First-principles data

We ran LAK ΔSCF on r²SCAN geometries on a Ga atom (neighbours O at 1.84, 1.88 and 1.94 Å; H at 1.60 Å; nearest metal Ga at 2.86 Å; 1.6 Å from the defect) at an O vacancy holding two H (charge 0; as two H on metals; the missing O was bonded to 2 Ga and 1 Zn; nearest metals Ga at 2.0 Å, Zn at 2.0 Å, Ga at 2.3 Å, Ga at 3.2 Å and Ga at 3.2 Å) in Ga-Zn-O in the amorphous phase (Ga:Zn at. ratio 2:1) (remark: not checked against measurements; a learned potential made the glass) and found that its core-level Ga 2p binding-energy shift (relative to its element's mean in the defect-free film) is 0.29 eV. We ran r²SCAN + dilute-defect thermodynamics on Al₆Re (Cmcm, No. 63) (Al-rich by 0.2 at.%) (remark: this method missed its lab check on diffusion in compounds; a lower path may exist; may not be converged with the cell's size) and found that its effective activation energy at 300 °C of diffusion by the Re vacancy, formation plus migration (along a) is 4.24 eV. When the band of the Ga-O stretch of O bonded to Ga and Si (mixed with the Si-O stretch of O bonded to Ga and Si; 2 modes per cell) at the reacting site after the step O-H* + O-SiH2(NHtBu)* → (O)2SiH2* + tBuNH2 (earlier: SiH2(NHtBu)2 binds at O-H and loses NHtBu as tBuNH2) on amorphous InGaZnO₄ surface carrying 6.9 × 10¹⁴ OH/cm² (A_cell = 1.2 nm²) is calculated with PBEsol (remark: one small patch, and a learned potential made the glass; the product may have lower forms), the mean length of the stretching bonds is 1.800 Å. When a slab model of the tetragonal ZrO₂ (101) surface (P42/nmc, free-standing, 6 cation layers) (surface co-doped with 1 Al for Zr and 1 F for O per 45 Å² cell (outermost cation layer), clean, cell for indices 3.6 × 3.6 × 5.2 Å) is calculated with LDA on r²SCAN+rVV10 geometries (remark: not checked against measurements), the solution energy (taking up corundum and HF and giving off monoclinic ZrO2 and H2O) is -0.692 eV per Al and the change on doping in the vacuum-level step (face near the dopants minus far face) is 0.10 eV. We ran r²SCAN+rVV10 on one N2 molecule in Sc₂O₃ in the amorphous state (lowest-energy interstitial site of one cell, centre 2.19 Å from the nearest pristine host atom, shortest contact with the host N···O 2.36 Å, static configuration) (remark: a learned potential made the glass; bonds of the glass change; for the intact gas, which may also react with the glass) and found that its harmonic wavenumber of the guest with the glass held still (highest mode) is 2390 cm-1, its harmonic wavenumber of the guest with the glass held still (2nd highest mode) is 370 cm-1, its harmonic wavenumber of the guest with the glass held still (3rd highest mode) is 290 cm-1, its harmonic wavenumber of the guest with the glass held still (4th highest mode) is 260 cm-1, its harmonic wavenumber of the guest with the glass held still (5th highest mode) is 210 cm-1 and its harmonic wavenumber of the guest with the glass held still (6th highest mode) is 170 cm-1. We ran r²SCAN+rVV10 on a shorted capacitor of polar (Pca21) Hf0.5Zr0.5O2 (001) between Ru(0001) electrodes (8 cation planes thick, ordered alloy, hcp Ru strained to fit the film, abrupt single-domain model, polarization counted from cubic fluorite, polarized from bottom to top, with one O moved from the film's outermost layer into the electrode at the top interface, one per 79 Å², neutral cell) (remark: not checked against measurements; the electrode is strained by up to 5.9%) and found that its number of electrons that the defect gives the bottom electrode's own atoms (Bader) is 0.00, its number of electrons that the defect gives the top electrode's own atoms (Bader) is -0.07, its Bader charge of the moved O is -0.89 e and its depth of the moved O past the electrode's first metal plane is 1.18 Å. When the vacancy left by removing a top Co atom (originally bonded to 5 F) and 2 F on CoF₂(110) slab (A = 1.25 nm² per surface cell) is calculated with HSE06-D3(BJ)//r²SCAN+rVV10 (remark: not checked against measurements), the change in energy once the other metal atoms can change sites is -0.55 eV. We ran PBEsol ΔSCF on r²SCAN+rVV10 geometries on an F atom (in F4W; bonded to W, and to Zr of the surface; F-W 2.18 Å, F-surface Zr 2.10 Å) of the adsorbed product of the step WF5* → WF4* + F* (earlier: WF6 dissociates at its bond to F) on bare m-ZrO₂(-111) surface (0.75 nm⁻² coverage) (remark: not checked against measurements; the product may have lower forms) and found that its core-level F 1s binding-energy shift (relative to F bonded to W in gaseous WF6) is -3.57 eV.